TiNi5 [Cmmm], -3% uniaxial strain along [001] by DFT (LDA) => volume 11 Å³/atom